DFT results

cubic ordered Ga0.75Al0.25N (P-43m); r2SCAN meta-GGA; field gradient's asymmetry (N): 0.00; quadrupole coupling size (N): 0.799 MHz; highest NQR line (N): 0.599 MHz
orthorhombic TiFeNiRh (Pmmm); r2SCAN meta-GGA; nearest neighbours (Fe–Ni): 2.58 Å; nearest neighbours (Ti–Rh): 2.58 Å
orthorhombic Ca7Bi3N2 (Cmmm); r²SCAN+rVV10; states at the Fermi level per eV per atom of its element (Ca 3d): 0.14; states at the Fermi level per eV per atom of its element (Bi 6s): 0.036; states at the Fermi level per eV per atom of its element (Bi 6p): 0.85; states at the Fermi level per eV per atom of its element (N 2p): 0.17
triclinic Tl3HgNp3S8 (P-1); r²SCAN+rVV10; computed band gap: 0.1 eV
trigonal Ra3Nb2VO9 (P-3m1); r²SCAN+U; distance to the next valence band of its spin: 0.09 eV
Ca2CoNi3Ge4 (P-4m2); r2SCAN meta-GGA; net moment: 0.0 μB per atom
monoclinic ZrPd8Ga2 (C2/m); r2SCAN meta-GGA; interband ε2 (3 eV): 15; interband ε2 (5 eV): 7.2
orthorhombic SrAg5Se4 (Immm); r2SCAN meta-GGA; interband ε2 (3 eV): 3.3; interband ε2 (5 eV): 7.7